Computed values

We ran HSE06 hybrid DFT on Si_i migration in monoclinic HfO2 (net charge +4) and found that its migration energy barrier Em parallel to the (1 0 0) plane is 2.54 eV. When B_i migration in rhombohedral YOF (triply positive) is calculated with RPA+ on HSE06's orbitals (remark: In r2SCAN a form with the displaced host atom further from the guest, or the host further rearranged, lies up to 0.2 eV below the lowest compact form; In r2SCAN the search met a form with two or more host atoms on other elements' sites, 1.2 eV under the path's top; this method missed its lab check), the energy barrier for diffusion within the (0 0 1) plane is 1.02 eV. We ran RPA+ on HSE06's orbitals on Sn_i migration in zinc-blende BAs (net charge 0) (remark: The program warned of gap_may_close; this method missed its lab check) and found that its migration energy Em for 3D transport is 2.74 eV. We ran HSE06 hybrid DFT on Sn migration by the interstitial mechanism in AlAs (zinc-blende, charge +2) and found that its migration energy Em for 3D transport is 0.99 eV. When Mg migration by the interstitial mechanism in MgGeAs2 (space group I-42d) (charge: 2, path: the easiest) is calculated with r2SCAN on a learned potential's paths, the diffusion energy barrier is 0.53 eV. We ran HSE06 hybrid DFT on Cl_i migration in wurtzite GaN (singly positive) and found that its migration barrier for 3D percolation is 1.16 eV. We ran r2SCAN on a learned potential's paths on Sr migration by the interstitial mechanism in scheelite SrWO4 (space group I41/a) (charge: 2, path: the easiest) and found that its diffusion energy barrier is 0.45 eV. When Na migration by the interstitial mechanism in Si (diamond-cubic, charge +1) is calculated with r2SCAN meta-GGA, the migration energy Em for 3D transport is 1.20 eV. We ran r2SCAN meta-GGA on W_i migration in zinc-blende GaAs (net charge 0) (remark: At the highest saddle the closed shell isn't the lowest electronic state; If the spin changes on the way, to 2 unpaired electrons, the barrier in r2SCAN in the smaller cell could be as low as 1.54 eV) and found that its migration barrier for 3D percolation is 1.86 eV. When Ag_i migration in α-quartz SiO2 (singly positive) is calculated with CCSD(T) embedded in RPA+ (remark: this method missed its lab check), the Em along [0 0 1] is 0.07 eV. We ran RPA+ on r2SCAN's orbitals on Cr_i migration in zinc-blende ZnTe (singly positive, unpaired electrons: 5) (remark: this method missed its lab check) and found that its migration energy Em for 3D transport is 0.29 eV. We ran RPA+ on HSE06's orbitals on Mo migration by the interstitial mechanism in InP (zinc-blende, charge +1, unpaired electrons: 5) (remark: The test that the top is a first-order saddle didn't settle) and found that its migration energy Em for 3D transport is 1.01 eV. When C migration by the vacancy mechanism in La2O3 (space group P-3m1) (hexagonal, on O's site, paired with a vacancy of O, charge 0) is calculated with r2SCAN meta-GGA, the migration energy barrier Em parallel to the (0 0 1) plane is 0.94 eV, the highest TS energy among impurity hops is 0.94 eV and the upper limit on E_mig for 3D diffusion is 1.07 eV. When Ar migration by the interstitial mechanism in Ga2O3 (space group C2/m) (β-phase, charge 0) is calculated with r2SCAN meta-GGA, the Em along [0 1 0] is 0.31 eV, the upper-bound migration barrier for 2D percolation within the (2 0 -1) plane is 2.60 eV and the upper limit on E_mig for 3D diffusion is 2.78 eV. When O migration by the vacancy mechanism in Sn3O4 (space group P21/c) (charge: -2, path: the easiest) is calculated with r2SCAN+rVV10 on a learned potential's paths, the diffusion energy barrier is 0.76 eV. We ran RPA+ on r2SCAN's orbitals on Au_i migration in zinc-blende BN (singly positive) (remark: r2SCAN's own value at that k-point differs by 0.58 eV from that with the cell's usual sampling, so the defect's levels disperse or its state differs; this method missed its lab check) and found that its migration energy Em for 3D transport is 3.54 eV.